DFT results

zincblende GaSb, -1.5% isotropic strain within the (110) plane by LDA => volume 27.2 Å³ per atom
ScSn2 in Cmcm by PBEsol => density of states within about 0.2 eV of the Fermi level 0.479 states/eV per atom
AuAsS2 in P-1 by OFR2 => hole mass (harmonic mean over directions) 0.454 m_e
A15 Nb3Pt in Pm-3n by PBEsol => calculated band gap 0.00 eV [experimental value: band gap = 0 eV (A15, a metal, no gap)]
SnSi4 in Imma by r²SCAN => bulk modulus 82 GPa
InAlTe3 in Cc by PET-MAD-S 1.6 (machine-learned potential) => volume 34.8 Å³ per atom
Ti3Ir2PdGaAl2 in Amm2 by LDA => density of states within about 0.2 eV of the Fermi level 0.417 states/eV per atom
La2PtPdP2 in P-6m2, +1% isotropic strain within the (0001) plane by LDA => density of states within about 0.2 eV of the Fermi level 0.327 states/eV per atom, energy relative to the unstrained cell 2.520 meV/atom, mean in-plane stress, positive in tension 2.437 GPa